Simulation summary

We ran DD-PBE0 on HSE06 geometries on Be on Ga's site next to a vacancy of As in zinc-blende GaAs (space group F-43m) (charge +1, spin 1/2, about Cs symmetry, nucleus: Ga with 4 As at 2.45 to 2.48 Å, 4.04 Å from the atom with the most spin, mean of 2 alike) (remark: this charge is never the stable one; the isotropic part lacks core polarization) and found that its isotropic hf interaction constant a of ⁶⁹Ga is 53.9 MHz and its dipolar hyperfine coupling T(⁶⁹Ga) (A∥ = A_iso + 2T) is 4.12 MHz.
We ran DD-PBE0 on HSE06 geometries on a substitutional arsenic impurity at the nitrogen site complexed with a substitutional manganese impurity at the gallium site in GaN (charge +2, spin 1, about C3v symmetry, nucleus: Ga with 4 N at 1.94 to 1.98 Å, 4.75 Å from the atom with the most spin) (remark: the isotropic part lacks core polarization) and found that its isotropic hf interaction constant a of ⁶⁹Ga is 1.67 MHz and its dipolar hyperfine coupling T(⁶⁹Ga) (A∥ = A_iso + 2T) is 0.43 MHz.